Calculated properties

WC run on PdNi₂B (Cmcm, #63) finished: calculated bandgap = 0.0 eV
PBEsol+SOC run on SrCuTeO₆ (P3̄1m, #162) finished: DOS within ~0.4 eV of EF = 0.385 states/eV per atom, largest single-site spin moment (m_max) = 0.157 μB, highest atom-resolved orbital moment mL in absolute value = 0.011 μB
r2SCAN meta-GGA run on Sr₄Ti₃O₁₀ (I4/mmm, #139), under +3% shear between [110] and [001] finished: strain energy = 3.231 meV/atom, stress in shear = 2.721 GPa
DFT (PBEsol) run on Cs₂CdPbO₄ (P2/m, #10) finished: atomic volume = 18 Å^3/atom
rVV10 run on C₁₀HgMn₂O₁₀ (P1̄, #2), under an applied pressure of 1.5 GPa finished: calculated direct band gap = 2.640 eV
HISS run on PdPtB (Cm) (remark: doubtful: it includes the strain energy of another functional's geometry) finished: energy relative to the Pmn21 ordering = -1.397 meV/atom
OFR2 run on TiCrIrZn (F4̄3m, #216), parallel spins finished: DOS within ~0.4 eV of EF = 0.367 states/eV per atom, spin polarisation in the vicinity of the Fermi level = -32.34 %, largest single-site spin moment (m_max) = 3.041 μB
r2SCAN meta-GGA run on SrSc₂HfO₆ (P4/mmm, #123) finished: ΔEf = -3.1 eV/atom